First-principles data

| crystal | system | theory | lowest optical phonon at the zone centre (negative if imaginary) [cm⁻¹] |
|---|---|---|---|
| 2H-Ge | +1% [11-20] uniaxial strain | GFN1-xTB (tight binding) | 49.11 |